Simulation summary

hydroxylated β-Ga2O3(010) with 5.8 terminal and 5.8 bridging OH/nm², reaction O-H* + Sn(OMe)4 → O-Sn(OMe)3* + MeOH (first ligand exchange), slab model with a 1.37 nm² lateral cell
functional: r2SCAN+rVV10
zero-point energy correction to the transition-state energy relative to the separated reactants: -0.08 eV
zero-point vibrational contribution to the energy of reaction, from isolated reactants to isolated products: -0.04 eV

amorphous TeO2 network, reaction Te-O + H2O → Te-OH + H-O of one molecule with one Te-O bond, for one 2.11 Å Te–O bond chosen for its low-energy transition state, attacked Te coordinated by 4 O, leaving O by 2 Te, Te–O–Te angle 125°
functional: r2SCAN+rVV10
remark: a learned potential made the glass; other bonds change too
ZPE correction to the TS energy (relative to the gas-phase molecule and the empty glass): -0.01 eV
zero-point energy correction to the reaction energy (relative to the free gas and the empty glass): 0.08 eV

amorphous Si2N2O with 1.7 NH2, 3.4 OH and 3.4 NH per nm², etch step (*O)SiF3 + HF(g) + HF(g) → *OH + HF(g) + SiF4(g) (HF breaking the last Si-O back bond, with a second HF as the proton's relay; once the site has reacted with 2 HF; the site also has a dative bond to *NH2), at the Si that starts bonded to F at 1.64, F at 1.64, F at 1.67, N at 1.75 and O at 1.77 Å, whose 1.77 Å bond breaks, 1.18 nm² cell
functional: r2SCAN+rVV10
remark: one patch of a glass that a learned potential made; one site of one small amorphous model; the reference surface relaxed to a lower form; the relay never takes the proton; the surface is metastable, as it has a lower form
ZPE correction to the transition-state energy relative to the separated reactants: 0.10 eV

amorphous SiOₓ with x = 1.5 (modelled as Si44O66), reaction Si-Si + H2 → Si-H + H-Si of one molecule with one Si-Si bond, at one 2.41 Å bond picked as typical, with the attacked Si bonded to 4 Si, and the leaving Si to 2 O and 2 Si at angles of 102°, 110° and 118° to the bond
functional: r2SCAN+rVV10
remark: the glass is a bond-switching model; other bonds change too
ZPE correction to the TS energy (relative to the gas-phase molecule and the empty glass): 0.09 eV

β-Si3N4(10-10) with 4.5 NH2 and 4.5 NH per nm², etch step (*N)2SiF2 + HF(g) + HF(g) → (*N)SiF3 + *NH + HF(g) (HF breaking the Si-N back bond, with a second HF as the proton's relay; once the site has reacted with 1 HF), 1.32 nm² cell
functional: r2SCAN+rVV10
ZPE correction to the transition-state energy relative to the separated reactants: 0.15 eV
vibrational zero-point energy of the separated products relative to that of the separated reactants: 0.13 eV

amorphous ZnSnO3 network, reaction Sn-O + NH3 → Sn-NH2 + H-O of one molecule with one Sn-O bond, at one typical 2.04 Å bond of the attacked SnO6 unit, leaving O shared by 2 Sn and 1 Zn, its other bonds at 127° and 128° to this one
functional: r2SCAN+rVV10
remark: a learned potential made the glass; other bonds change too; rough, as the saddle's unstable mode wasn't resolved; includes a lasting rearrangement of the glass; a higher saddle may lie on the way
ZPE correction to the TS energy (relative to the gas-phase molecule and the empty glass): 0.08 eV

amorphous GeSe2 network, reaction Ge-Se + HCl → Ge-Cl + H-Se of one molecule with one Ge-Se bond, at one Ge–Se–Ge linkage of 79°, 2.4 Å breaking bond selected for a low-energy final state, target Ge bonded to 4 Se, leaving Se to 2 Ge
functional: r2SCAN+rVV10
remark: a learned potential made the glass; the highest of 3 saddles
ZPE correction to the TS energy (relative to the gas-phase molecule and the empty glass): 0.00 eV